Calculated properties

| Compound | Case | Theory | Remark | Result |
|---|---|---|---|---|
| amorphous Si3N4 with 4.3 NH2 and 4.3 NH per nm² | etch step (*N)2(*NH)Si(NH2) + HF(g) + H2O(g) → (*N)2SiF(NH2)···*NH2 + H2O(g) (HF adding across the Si-N back bond (to *NH), with H2O as the proton's relay), at the Si that starts bonded to N at 1.71, N at 1.71, N at 1.81 and N at 1.85 Å, 1.16 nm² cell | rev-vdW-DF2//r2SCAN+rVV10 | not checked against measurements; its edge-sharing tetrahedra may be unusually reactive; one patch of a glass that a learned potential made; one site of one small amorphous model; other bonds change too; the surface is metastable, as it has a lower form | ΔE_rxn with reactants and products at infinite separation -2.64 eV |
| S on Si's site near the interface of pseudomorphic Si0.75Ge0.25 on Si(001) | Δz = 2.1 Å into Si from interface 1, site with coordination 4 (all Si) | DFT-r2SCAN | one site in one model; the same calculation in HSE06 missed its lab check | effective correlation energy U_eff at charge state +1 0.42 eV |
| the gas-phase abstraction Co(EtCp)2 + CH3 → Co(cyclo[C(CH2CH2)CHCHCHCH])(EtCp) + CH4 | - | ωB97M-V//ωB97X-D3(BJ) | this method missed its lab check on transition metals' reaction enthalpies; a species has a lower, rearranged form | ΔH_rxn at 298 K -17.0 kJ/mol; reaction Gibbs free energy (T = 100 °C, p = 1 bar) -18.5 kJ/mol; reaction Gibbs free energy (T = 200 °C, p = 1 bar) -18.8 kJ/mol; reaction Gibbs free energy (T = 300 °C, p = 1 bar) -19.1 kJ/mol; reaction Gibbs free energy (T = 400 °C, p = 1 bar) -19.5 kJ/mol |
| a-InGaZnO₄ (cooling rate 3 K/ps) | O atom (neighbours Ga at 1.86 Å (which has 4 O), Ga at 1.89 Å (4 O), In at 2.17 Å (4 O); 2.4 Å from the defect) at an O vacancy (charge 0; the missing O was bonded to 2 In and 1 Ga; nearest metals In at 1.4 Å, In at 2.3 Å, Ga at 2.4 Å, In at 3.1 Å and Zn at 3.2 Å), smeared by 1 eV, energy axis anchored to the peak position measured for ZnO | LAK with a full core hole on r2SCAN geometries | such values missed their lab check; a learned potential made the glass | O K-edge onset energy (σ = 0.25 Mb) 531.86 eV; centre of gravity of the oxygen K-edge X-ray absorption spectrum over 528–548 eV 538.71 eV; 1st peak energy in O K-XANES (of 3 peaks) 535.7 eV; absorption peak position E_peak at the O K edge (peak 2 of 3) 538.5 eV; O K-edge absorption peak energy (3rd of 3 peaks) 544.8 eV |